Simulation summary

Crystal; System; Method; Remark; Vacuum work function [eV]
Bi2Sb4Te9; neutral Sb vacancy (site 1 of 4) in a sheet, 30-atom cell; r2SCAN; doubtful; 5.31